Task: estimate the RPBE//r²SCAN+rVV10 result for the etch step *In + *OH + HF(g) → *In-F + H2O(g) (HF turning OH into H2O) on hydroxylated bixbyite In2O3(111), with 3.4 bridging OH per nm² (1.78 nm² cell) (remark: not checked against measurements; a higher saddle may lie on the way; includes a rearrangement after desorption; no saddle was found; the barrier from the intact adsorbed state is unknown).
Answer: effective activation energy E_a,eff (largest rise from any state to any subsequent state, desorption included) 0.28 eV

Q: What does DFT-LDA give for lithium- and niobium-codoped wurtzite GaN, with 16.7% and 16.7% of cation sites occupied, respectively (stress-free, one quasi-random Ga32Li8Nb8N48 cell, lowest unconstrained path found for polarization reversal in 48 formula units) (remark: not checked against measurements)?
A: The ferroelectric switching barrier is 68.5 meV per formula unit.

Task: estimate the DFT (r2SCAN) result for oxygen at the Σ9 (221)[1-10] symmetric tilt grain boundary in bcc tungsten (most stable interstitial site, one solute atom per 0.90 nm²) (remark: this method missed its lab check).
Answer: ΔE_seg from a bulk W interstitial site (negative = attractive) -3.54 eV

Task: estimate the DFT (r2SCAN) result for Sn on Ga's site next to a vacancy of As in zinc-blende GaAs (F-43m) (in its lowest form at each charge).
Answer: relaxation volume in charge state +2 with the Fermi level at the valence band maximum 10.2 Å³, relaxation volume (charge state +2, electron reservoir at the CBM) 45.7 Å³, change in formation energy per unit tensile biaxial strain in the (001) plane for charge state +2 with the Fermi level at the valence band maximum -53 meV/%, rate of change of the formation energy with uniaxial-stress tensile strain along [110], q = +2, Fermi energy at the valence band edge, lowest value over orientations -38 meV/% and max. dE_f/dε over orientations (uniaxial stress ∥ [110], tensile ε > 0, q = +2, E_F = E_VBM) -14 meV/%

Q: What does HSE06 ΔSCF on r²SCAN geometries give for a Ga atom (neighbours O at 1.82, 1.95 and 1.98 Å; H at 1.56 Å; nearest metal Zn at 3.08 Å; 1.56 Å from the defect) at an O vacancy holding one H (charge -1; as H on metal; the missing O was bonded to 3 Ga; nearest metals Ga at 1.7 Å, Ga at 2.0 Å, Ga at 2.2 Å, Ga at 3.0 Å and Zn at 3.3 Å) in melt-quenched amorphous InGaZnO4 (quench rate 3 K/ps) (remark: not checked against measurements; a learned potential made the glass; metals trap two of the electrons, and in HSE06 such forms are almost never as stable as charge +1; without the cell's charged background, about 0.2 eV higher per unit of positive charge)?
A: The XPS chemical shift ΔE_b of the Ga 2p level relative to its mean in the defect-free film is -0.37 eV.

Q: What does hybrid DFT (HSE06) give for Tc at the Al position (TcAl) in corundum (Al2O3) (net spin 3 μB at charge +1 and 2 μB at charge 0) (remark: such values missed their lab check)?
A: The full width at half maximum of the emission band at 0 K for electron capture at charge +1 is 0.73 eV and the emission FWHM at 0 K for hole capture in charge state 0 is 0.73 eV.

Q: What does HSE06 ΔSCF give for a Si atom (bonded to 1 H at 1.46 Å and 3 O at 1.63 Å; bonded to the added H; 2.1 Å into the amorphous SiO2 from the Si0.75Ge0.25/SiO2 interface at the channel's lower face) at interstitial H (charge -1; 2.0 Å into the amorphous SiO2 from the Si0.75Ge0.25/SiO2 interface at the channel's lower face) in a stack of HfO2/SiO2 gate stack on Si0.75Ge0.25(001) biaxially strained to Si (remark: atoms' shifts narrowly missed their lab check; one small model of the interface; the alloy is an ordered stand-in; atoms move off their sites; the frozen core made Si's shifts 12% too large in test molecules; includes this model's interface dipole)?
A: The Si 2p core-level shift relative to the mean binding energy inside defect-free Si0.75Ge0.25 is 3.10 eV.

Q: What does rev-vdW-DF2 give for the reaction CH3OH* → CH3O* + H* on Al/Cu-terminated η2-CuAl(001) (axes b < c < a) (remark: this method missed its lab check)?
A: The intrinsic activation energy of the surface step, from the adsorbed reactant is 0.43 eV and the E_a,app (from the gas-phase reactant) is -0.55 eV.

Q: What does r²SCAN molecular dynamics give for a primary knock-on nitrogen atom in BN (hexagonal BN structure, bonded to 3 B, 192-atom cell at 0 K, at r2SCAN+rVV10's lattice, kicked along [1 -0.55 -0.45 -0.43], 45° from pointing at a bonded neighbour, on a line that passes 0.6 Å from the N atom 5.0 Å ahead)?
A: The peak kinetic energy of any non-PKA atom (11.9 eV recoil) is 1.2 eV, the peak kinetic energy of any non-PKA atom (14.3 eV recoil) is 1.3 eV, the peak kinetic energy of any non-PKA atom (17.2 eV recoil) is 1.5 eV, the peak kinetic energy of any non-PKA atom (20.6 eV recoil) is 1.7 eV, the peak kinetic energy of any non-PKA atom (22.6 eV recoil) is 1.7 eV and the peak kinetic energy of any non-PKA atom (24.8 eV recoil) is 1.8 eV.

Q: What does G0W0@ωB97X-D3(BJ)//ωB97X-D3(BJ) give for gaseous InMe2(dmae) (name: (2-dimethylaminoethoxo)dimethylindium)?
A: The BE of occupied level 1 (levels counted from the highest, degeneracies grouped) is 8.5 eV.

Task: estimate the CCSD(T)//ωB97X-D3(BJ) result for the gas-phase dissociation GeMe3(O2CH) → GeMe3 + O2CH (remark: not checked against measurements).
Answer: bond dissociation energy (BDE) at 0 K 4.75 eV

Q: What does r²SCAN+rVV10 give for monoclinic (P21/c) Hf0.25Zr0.75O2 with Ga on 12.5% of the cation sites and compensating vacancies on 3.12% of the O sites (stress-free, one quasi-random Zr21Hf7Ga4O62 cell)?
A: The tr(ε^S)/3 (static, relative) is 18.3, the smallest principal static relative permittivity, strain-clamped is 16.0, the ε_2^S (static, ε_1^S ≤ ε_2^S ≤ ε_3^S, principal values) is 18.6 and the highest principal static relative permittivity at constant strain is 20.4.

Task: estimate the RPBE//r²SCAN+rVV10 result for the reaction O-ZnCl* + H2O → O-Zn(OH)* + HCl (co-reactant's ligand exchange; following O-H* + ZnCl2 → O-ZnCl* + HCl; the grafted Zn is bonded to one O and two OH of the surface) on hydroxylated β-Ga2O3(010) surface (5.8 terminal OH nm⁻², 5.8 bridging OH nm⁻²) (1.37 nm² cell) (remark: not checked against measurements; the reference surface relaxed to a lower form).
Answer: reactant adsorption energy (negative if bound) -0.13 eV, energy of the separated products relative to the separated reactants 1.00 eV, overall reaction energy at the best site found, separated reactants to separated products 0.78 eV, reaction energy excluding product desorption (separated reactants to adsorbed products) 1.04 eV and E_des (product) -0.04 eV

Q: What does rev-vdW-DF2 give for Rh_Pd in Pd(100) (site depth 3.9 Å)?
A: The height h of Rh above the top atoms of the bare surface is -3.88 Å, the Rh displacement from the ideal lattice site is 0.00 Å, the closest rhodium–palladium contact distance is 2.74 Å, the Rh Bader charge is 0.11 e and the largest host-lattice atomic displacement u_max is 0.03 Å.

Task: estimate the TASK on r²SCAN+rVV10 geometries result for 2H-MoTe2:Sb (P63/mmc, [Sb] = 2.6×10²⁰ cm⁻³, 1% of Te sites) (bulk layered crystal, periodic array of neutral dopants, at the undoped r2SCAN+rVV10 lattice, no spin-orbit coupling) (remark: not checked against measurements).
Answer: energy of the conduction valley at K relative to the band edge in the undoped host 0.026 eV, change upon doping in the energy offset of the K conduction valley from the CBM 0.000 eV, energy depth of the K valence valley under the valence band edge, undoped host 0.038 eV and doping-induced change in the energy separation between the valence band maximum and the valence valley at K 0.001 eV

Task: estimate the r²SCAN + one-dimensional multiphonon theory with HSE06 coupling result for a vacancy of O in ZrSiO4 (I41/amd) (net spin 0 μB at charge +2 and 1 μB at charge +1) (remark: one charge is never the lowest (negative U); one vibration describes it poorly; other routes probably dominate; such values missed their lab check badly, and real capture can be far faster).
Answer: σ_p (direct multiphonon, 300 K, q = +1) 4.1e-21 cm²

Q: What does DFT (r2SCAN) give for Al at the Σ9 (114)[1-10] symmetric tilt grain boundary in fcc Ir (0.8 solute atoms per nm²) (remark: this method missed its lab check; a lower structure may exist)?
A: The impurity segregation energy at its preferred segregation site, relative to its preferred site in bulk iridium (negative if bound) is -0.36 eV.

Q: What does DFT (r2SCAN) give for a Ga atom (bonded to 4 O at 1.82 to 1.91 Å) in a-InGaZnO (In:Ga:Zn = 10:1:1) (defect-free, quenched sample 5) (remark: such values missed their lab check; a learned potential made the glass)?
A: The ⁷¹Ga C_Q is 18.6 MHz and the asymmetry parameter η of the electric field gradient tensor is 0.89.

Task: estimate the hybrid DFT (HSE06) result for interstitial C near the interface of Al2O3 on 4H-SiC(0001) (3.1 Å into the amorphous Al2O3 from interface 1, the Si face, (0001), of 4H-SiC against Al2O3, bonded to 1 Al + 2 O at charge +2, bonded to 4 Al at charge -4) (remark: one site in one model; the defect moves or rebonds away from this site; its depth differs with its charge).
Answer: net spin magnetic moment in charge state -4 0.00 μ_B, shortest bond length of the C atom, to Al, charge state -4 1.855 Å and IAO charge of the C atom, charge state -4 -1.33 e

Task: estimate the PBEsol ΔSCF on r²SCAN+rVV10 geometries result for an In atom (in C2H6In; bonded to 2 C, and to 2 O of the surface) of the adsorbed product of the step O-H* + InMe3 → O-InMe2* + CH4 on hydroxylated monoclinic ZrO2(-111) slab carrying 2.3 terminal OH groups, 2.3 bridging OH groups and 2.3 H2O molecules per square nanometer of surface (coverage 0.75 per nm²) (remark: not checked against measurements; the product may have lower forms).
Answer: In 3d5/2 core-level shift vs. In bonded to 3 C in gas-phase TMIn -1.14 eV

Q: What does DFT-LDA give for barium-doped Hf0.5Zr0.5O2 in the polar Pca2_1 phase, Ba on 3.12% of cation sites with compensating V_O on 1.56% of O sites ((111) film at +3% biaxial strain, one quasi-random Zr16Hf15BaO63 cell, uniform polarization reversal with oxygen crossing the cation planes, through Pbcm) (remark: the same calculation in r2SCAN+rVV10 missed its lab check; real films switch at far lower fields)?
A: The E_c,int from the path's maximum slope, forward direction is 17.8 MV/cm and the E_c,int from the path's maximum slope, backward direction is 16.4 MV/cm.

Task: estimate the r²SCAN on r²SCAN+rVV10 geometries result for an O atom (in C9H17N2O3Zr; bonded to C and O; accepting an H bond from O; one of 2 alike) of the adsorbed product of the step O-Zr(C5H5)(NMe2)2* + O3 → O-Zr(NMe2)2(C5H5O3)* (earlier: ZrCp(NMe2)3 binds at O-H and loses NMe2 as HNMe2) on α-cristobalite SiO2(101) surface with 4.9 single silanol groups per nm² (coverage 0.61 per nm²) (remark: the product may have lower forms; less sure, as electrons probably drifted into a level that the hole pulls down).
Answer: Bader charge on core-ionised O, counting the hole's positive charge -0.34 e and adsorbate's uptake of Bader electrons in response to core ionisation (overstates the charge transfer) 0.10

Task: estimate the DD-PBE0 on HSE06 geometries result for a complex of Zr at the Hf position and interstitial O (Zr_Hf–O_i) in m-HfO2 (charge -1, spin 1/2, about C1 symmetry, nucleus: O with 2 O at 2.03 to 2.31 Å, 2 Hf at 2.10 to 2.18 Å and 1 Zr at 2.35 Å, part of the defect and with the most spin) (remark: this charge is never the stable one).
Answer: ¹⁷O isotropic hyperfine coupling constant -53.2 MHz, ¹⁷O anisotropic hfi parameter (A∥ − a)/2 -95.7 MHz, ¹⁷O quadrupole coupling constant -8.61 MHz and integrated spin magnetization in the atom's Voronoi volume 0.588 electrons

Q: What does DFT (r2SCAN) give for P on Si's site near Si on Ni's site in NiSi (Pnma, orthorhombic) (remark: not checked against measurements)?
A: The formation energy referenced to P substituting for Ni is -0.27 eV.